Computed values

ordered Sr₀.₅Ca₁.₅Cd₂P₃ in Cm by DFT (PBEsol) → ΔHf -0.7 eV atom⁻¹
Sc5Au4In in P4/mmm, neutral Sc-on-Au antisite (site 1 of 2), 40-atom cell by r²SCAN+SOC → D(E) averaged from about 0.4 eV below to about 0.4 eV above EF 0.789 states/eV per atom
Mg₂AgO₆I in R3 by DFT (PBEsol) → calculated widest gap in the density of states around EF 2.167 eV, calculated gap between the highest occupied and lowest unoccupied levels 0.513 eV
Ba₂HfS₂Se₂ in I4/mmm, (100) facet, film 4.9 angstroms in thickness by r2SCAN meta-GGA → EA 2.7 eV